DFT results

compound, symmetry, case, functional, remark, result
CuNi2Co2, -, "(10-10) slab, thickness ≈ 8 Å, indices referred to the ordered cell", DFT-PBEsol, -, work function 4.54 eV
triclinic MoTaTi2C3, P-1, -, PET-MAD-S 1.6 (machine-learned potential), -, formation energy per atom -0.73 eV per atom
C40 TaGe2 (0001) surface, P6_422, 6.7 Å thick, DFT-PBEsol, -, work function 4.37 eV
monoclinic PtRu6Ta5, C2/m, "neutral V_{Ta} center (site 2 of 3), 24-atom supercell", DFT-PBEsol, doubtful: it relaxed to a cell whose proportions differ from the given one's by over 8%, electronic density of states near the Fermi level (within about 0.4 eV) 0.634 states/eV per atom
NiS2, -, "(100) slab, t ≈ 9 Å, outermost S atoms replaced with Se", SOGGA, -, work function 4.82 eV
tetragonal NbZrSb (001) surface, I4/mmm, 22.3 Å thick, AM05, -, electronic density of states near the Fermi level (within about 0.2 eV) 0.661 states/eV per atom
monoclinic Y2GeO5, C2/c, "Si_{O} center (site 5 of 5), 1/20 substitution", DFT-r2SCAN, -, calculated largest energy gap near the Fermi level 1.841 eV; calculated energy gap between occupied and unoccupied states 1.311 eV
monoclinic YBaF5, C2/c, "Se_{F} center (2-fold site), 1/20 substitution", HLE17, -, M_tot per cell 1.011 μB; largest local magnetic moment (spin contribution) 0.584 μB
IrCo2AgAl4, R-3m, -, DFT-PBEsol, -, c33 292.4 GPa; c44 35.83 GPa; isotropic Poisson ratio (VRH) 0.414; longitudinal acoustic velocity (polycrystalline average) 5.123 km/s; transverse elastic wave velocity in the polycrystal 1.967 km/s; Debye temperature from elastic constants 282.7 K
monoclinic Fe2Cs6O5, Cm, "Al_{Fe} center (site 1 of 2), 1/4 substitution", rev-vdW-DF2+U, -, M_tot per cell 3 μB; largest local magnetic moment (spin contribution) 3.603 μB
monoclinic Ba2H2BrCl3, Pm, -, GW (G₀W₀@HSE06), -, calculated bandgap 7.83 eV
tetragonal ordered Ba2.5Ca0.5Mg2 (101) surface, P4/mmm, 4.2 Å thick, DFT-PBEsol, -, electronic density of states near the Fermi level (within about 0.2 eV) 1.967 states/eV per atom
Mg3Cd2HgTe6, Cm, "neutral Te vacancy (site 6 of 6), 36-atom cell, from the pure elements", N12, -, energy of formation 3.01 eV
Nb2Mo3Si10, Fmmm, -, optB88-vdW, doubtful: it includes the strain energy of another functional's geometry, formation energy per atom -0.31 eV per atom
orthorhombic Ni3Pt3Fe2, Pmmm, "neutral V_{Ni} center (site 3 of 3), 32-atom supercell", DFT-r2SCAN, -, electronic density of states near the Fermi level (within about 0.4 eV) 0.600 states/eV per atom; spin polarization near the Fermi level -54.97 %; M_tot per cell 40.93 μB; largest local magnetic moment (spin contribution) 3.445 μB
cubic IrRuTaMg, F-43m, -, DFT-PBEsol, -, lowest q = 0 optical phonon frequency ν_opt (minus sign if imaginary) 155.6 cm-1